transition-state theory on HSE06-D3(BJ)//r2SCAN+rVV10 predicts that the reaction AlHMe2 → AlC2H6* + H* (AlHMe2 = hydridodimethylaluminium) at a full inhibitor layer of (dimethylamino)trimethylsilane (bound by SiMe3(NMe2) + H* → SiC3H9* + C2H7N; 2.8 per nm²), less one molecule per cell, on a-SiO2 (4.1 OH/nm²) (surface cell area 1.45 nm², p = 10 Pa) (remark: not checked against measurements; one patch of a glass that a learned potential made; the product can fall back, so it assumes a further step that takes 1 s; the slab has a lower form; with estimated vibrations) has a log10(net TOF / s⁻¹) at 150 °C, without competing reactions of -0.4, a log10(net TOF / s⁻¹) at 250 °C, without competing reactions of -1.6 and a log10(net TOF / s⁻¹) at 350 °C, without competing reactions of -3.6.

transition-state theory on r2SCAN+rVV10 predicts that the reaction [C3H4F3S]* + Ru(tmm)(CO)3 → [C3H4F3S]Ru(tmm)(CO)2* + CO (Ru(tmm)(CO)3 = tricarbonyl(trimethylenemethane)ruthenium) at a full inhibitor layer of CF3C2H4SH (bound by CF3C2H4SH → C3H4SF3* + ½ H2; 5.6 per nm²) on pristine (100) surface of TiN (surface cell area 1.78 nm², p = 10 Pa) (remark: not checked against measurements; from a constrained structure, not a true saddle; with estimated vibrations) has a kB T² d ln k/dT for the reaction from the adsorbed state at 250 °C of 7.95 eV, a log10(A / s⁻¹) for the reaction from the adsorbed state at 250 °C of 11.3, a log10[k(250 °C)/s⁻¹] for the adsorbed precursor state reacting of -65.3 and a log10 of the probability of reaction per gas-surface collision at 250 °C of -81.0.

transition-state theory on rev-vdW-DF2//r2SCAN+rVV10 predicts that the reaction SiH2(NEt2)2 → SiH(NEt2)2* + H* (SiH2(NEt2)2 = bis(diethylamino)silane) at a full inhibitor layer of butanethiol (bound by BuSH → C4H9S* + ½ H2; 6.1 per nm²) on pristine W(110) (surface cell area 1.48 nm², p = 10 Pa) (remark: not checked against measurements; from a constrained structure, not a true saddle; the inhibitors move aside, over an unknown barrier; with estimated vibrations) has a log10[k(250 °C)/s⁻¹] for the adsorbed precursor state reacting of -74.8.

transition-state theory on optB88-vdW//r2SCAN+rVV10 predicts that the reaction O-H* + LaCp3 → O-La(C5H5)2* + CpH (LaCp3 = tris(cyclopentadienyl)lanthanum) at a full inhibitor layer of butanethiol (bound by BuSH + OH* → C4H9S* + H2O; 3.3 per nm²) on a-HfO2 (6.7 OH/nm²) (surface cell area 1.19 nm², p = 10 Pa) (remark: not checked against measurements; one patch of a glass that a learned potential made; the inhibitors move aside, over an unknown barrier; with estimated vibrations) has a log10(net TOF / s⁻¹) at 150 °C, without competing reactions of -7.2, a log10(net TOF / s⁻¹) at 250 °C, without competing reactions of -5.2 and a log10(net TOF / s⁻¹) at 350 °C, without competing reactions of -4.7.

transition-state theory on r2SCAN+rVV10 predicts that bis(ethylcyclopentadienyl)ruthenium adsorbed on a full inhibitor layer of (diethylamino)trimethylsilane (bound by SiMe3(NEt2) → SiC7H18N* + ½ H2; 1.9 per nm²) on bare Ru(0001) (1.57 nm² cell, gas at 10 Pa) (remark: not checked against measurements; with estimated vibrations) has a base-10 logarithm of the equilibrium fractional coverage of the intact adsorbate at 250 °C, without reactions of -8.8.